Formula & Symmetry & Case & Functional & Remark & Result \\
\hline
Ba2ZrPbO6 & Fm-3m & -1.5% biaxial strain in the (111) plane & PBEsol & - & energy relative to the unstrained structure 5.866 meV atom⁻¹; average in-plane stress (σ$_{xx}$ + σ$_{yy}$)/2 (tensile > 0) -3.968 GPa \\
Pb$_3$S$_2$Se & #71 & uniaxial strain ∥ [100]: -1.5% & PET-MAD-S 1.6 (machine-learned potential) & - & energy relative to the unstrained structure 0.985 meV atom⁻¹; axial stress under uniaxial loading (tensile positive) -0.752 GPa \\
TaW$_3$C$_2$ (tantalum tungsten carbide) & #194 & -2.25% (10$\bar{1}$0) biaxial strain & PET-OMat-S (machine-learned potential) & - & energy relative to the unstrained structure 16.40 meV atom⁻¹; average in-plane stress (σ$_{xx}$ + σ$_{yy}$)/2 (tensile > 0) -9.459 GPa \\
intermetallic MgSc$_2$V$_2$Cd & #65 & +2.4% (001) biaxial strain & PBE & - & energy relative to the unstrained structure 4.243 meV atom⁻¹; average in-plane stress (σ$_{xx}$ + σ$_{yy}$)/2 (tensile > 0) 1.389 GPa \\
Bi$_4$S$_3$Te$_3$ & #160 & uniaxial strain ∥ [1$\bar{1}$00]: +1% & PBE+D3(BJ) & - & energy relative to the unstrained structure 0.538 meV atom⁻¹; axial stress under uniaxial loading (tensile positive) 0.605 GPa \\
Ga$_6$AsSb$_5$ & #8 & +0.5% (001) biaxial strain & PET-MAD-S 1.6 (machine-learned potential) & - & energy relative to the unstrained structure 0.476 meV atom⁻¹; average in-plane stress (σ$_{xx}$ + σ$_{yy}$)/2 (tensile > 0) 0.545 GPa \\
MoSSe & P-6m2 & +1.5% biaxial strain in the (0001) plane, other dimensions held & PBE+D3(BJ) & - & energy relative to the unstrained structure 5.927 meV atom⁻¹; average in-plane stress (σ$_{xx}$ + σ$_{yy}$)/2 (tensile > 0) 3.605 GPa \\
8H-ZnS & P63mc & +2% uniaxial strain along [0001], other dimensions held & Stillinger-Weber (force field) & - & energy relative to the unstrained structure 2.486 meV atom⁻¹; axial stress under uniaxial loading (tensile positive) 1.962 GPa \\
tetragonal LaC$_2$ & #139 & uniaxial strain ∥ [001]: -0.8% & MACE-MPA-0 (machine-learned potential) & - & energy relative to the unstrained structure 1.223 meV atom⁻¹; axial stress under uniaxial loading (tensile positive) -2.888 GPa \\
GeSiO$_4$ & #65 & uniaxial strain ∥ [001]: -1.2% & rigid-ion Morse (force field) & - & energy relative to the unstrained structure 1.758 meV atom⁻¹; axial stress under uniaxial loading (tensile positive) -5.308 GPa \\
SnGe2SiO8 & Pm & -4.5% uniaxial strain along [010], other dimensions held & PBEsol & doubtful & energy relative to the unstrained structure 34.75 meV atom⁻¹ \\
MgZnO$_2$ (magnesium zinc oxide) & #156 & -1.5% strain along [1$\bar{1}$00], no Poisson relaxation & PBE & - & energy relative to the unstrained structure 1.830 meV atom⁻¹; axial stress under uniaxial loading (tensile positive) -2.894 GPa \\
CsCdBr$_3$ (cesium cadmium bromide) & #194 & uniaxial strain ∥ [11$\bar{2}$0]: +2% & PBE+D3(BJ) & - & energy relative to the unstrained structure 1.047 meV atom⁻¹; axial stress under uniaxial loading (tensile positive) 0.476 GPa \\
alpha-AlNaO$_2$ & - & +1% strain along [1$\bar{1}$00], no Poisson relaxation & PET-OMat-S (machine-learned potential) & - & energy relative to the unstrained structure 0.878 meV atom⁻¹; axial stress under uniaxial loading (tensile positive) 2.915 GPa \\
A15 Cr$_3$Ge & - & +2% (001) biaxial strain & PET-OMAD-S (machine-learned potential) & - & energy relative to the unstrained structure 13.22 meV atom⁻¹; average in-plane stress (σ$_{xx}$ + σ$_{yy}$)/2 (tensile > 0) 8.846 GPa \\
SnSi$_2$O$_6$ & #5 & +3.6% [001]/[010] shear strain & rigid-ion Morse (force field) & - & energy relative to the unstrained structure 0.880 meV atom⁻¹; σ$_{shear}$ 0.553 GPa \\
Sc5Al2N7 & R-3m & +1.5% biaxial strain in the (0001) plane & PBE & - & energy relative to the unstrained structure 7.062 meV atom⁻¹; average in-plane stress (σ$_{xx}$ + σ$_{yy}$)/2 (tensile > 0) 7.120 GPa \\
PbGe$_4$ (lead germanide) & #119 & +3.6% (001) biaxial strain & SevenNet-l3i5 (machine-learned potential) & - & energy relative to the unstrained structure 13.03 meV atom⁻¹; average in-plane stress (σ$_{xx}$ + σ$_{yy}$)/2 (tensile > 0) 2.048 GPa \\
Sr$_3$HfTi$_2$O$_9$ (strontium hafnium titanium oxide) & #164 & -3% (0001) biaxial strain & PBEsol & - & energy relative to the unstrained structure 25.62 meV atom⁻¹; average in-plane stress (σ$_{xx}$ + σ$_{yy}$)/2 (tensile > 0) -11.09 GPa \\
SnGeBi$_4$Se$_8$ & - & ultrathin sheet, +2% in-plane biaxial strain & PBE & - & energy relative to the unstrained structure 5.260 meV atom⁻¹; mean in-plane stress (σ$_{xx}$ + σ$_{yy}$)/2 (negative in compression) 1.982 N/m \\
SiO$_2$ & #33 & uniaxial strain ∥ [001]: +1.6% & optB88-vdW & - & energy relative to the unstrained structure 0.767 meV atom⁻¹; axial stress under uniaxial loading (tensile positive) 1.194 GPa \\
intermetallic PrYAl$_4$ & #216 & -1% (001) biaxial strain & MACE-MPA-0 (machine-learned potential) & - & energy relative to the unstrained structure 2.007 meV atom⁻¹; average in-plane stress (σ$_{xx}$ + σ$_{yy}$)/2 (tensile > 0) -1.550 GPa \\
WMoSe$_4$ (tungsten molybdenum selenide) & - & ultrathin sheet, -1% in-plane biaxial strain & PET-MAD-S 1.6 (machine-learned potential) & - & energy relative to the unstrained structure 2.963 meV atom⁻¹; mean in-plane stress (σ$_{xx}$ + σ$_{yy}$)/2 (negative in compression) -1.508 N/m \\
2H-AlCuO$_2$ & #194 & uniaxial strain ∥ [0001]: -4.5% & CHGNet 0.3.0 (machine-learned potential) & - & energy relative to the unstrained structure 28.04 meV atom⁻¹; axial stress under uniaxial loading (tensile positive) -19.96 GPa \\
Al$_3$Ga$_2$PSb$_4$ & #160 & +1% (0001) biaxial strain & r²SCAN & - & energy relative to the unstrained structure 2.152 meV atom⁻¹; average in-plane stress (σ$_{xx}$ + σ$_{yy}$)/2 (tensile > 0) 1.274 GPa \\
GaAlAs$_2$ (gallium aluminum arsenide) & #115 & -1.5% (001) biaxial strain & r2SCAN+D3(BJ) & - & energy relative to the unstrained structure 4.058 meV atom⁻¹; average in-plane stress (σ$_{xx}$ + σ$_{yy}$)/2 (tensile > 0) -1.954 GPa \\
H$_2$CdO$_2$ & #164 & -0.5% (0001) biaxial strain & r2SCAN+D3(BJ) & - & energy relative to the unstrained structure 0.340 meV atom⁻¹; average in-plane stress (σ$_{xx}$ + σ$_{yy}$)/2 (tensile > 0) -0.778 GPa \\
rocksalt CsBr & - & -1.5% (001) biaxial strain & PBE+D4 & - & energy relative to the unstrained structure 2.385 meV atom⁻¹; average in-plane stress (σ$_{xx}$ + σ$_{yy}$)/2 (tensile > 0) -0.515 GPa \\
Ruddlesden–Popper Nb$_2$SrLi$_2$O$_7$ & #139 & -1% (001) biaxial strain & PET-OMat-S (machine-learned potential) & - & energy relative to the unstrained structure 2.455 meV atom⁻¹; average in-plane stress (σ$_{xx}$ + σ$_{yy}$)/2 (tensile > 0) -3.205 GPa \\
Si$_2$GeSn & #156 & -1.5% (0001) biaxial strain & PET-OMAD-S (machine-learned potential) & - & energy relative to the unstrained structure 4.761 meV atom⁻¹; average in-plane stress (σ$_{xx}$ + σ$_{yy}$)/2 (tensile > 0) -2.216 GPa \\
GaAlN2 & P3m1 & +6.75% shear strain between [11-20] and [1-100] & MACE-MPA-0 (machine-learned potential) & - & energy relative to the unstrained structure 16.87 meV atom⁻¹; σ$_{shear}$ 7.252 GPa \\
CaSn3Se2S2 & P4/mmm & +2% biaxial strain in the (001) plane, other dimensions held & PET-OMAD-S (machine-learned potential) & - & energy relative to the unstrained structure 8.157 meV atom⁻¹; average in-plane stress (σ$_{xx}$ + σ$_{yy}$)/2 (tensile > 0) 2.537 GPa \\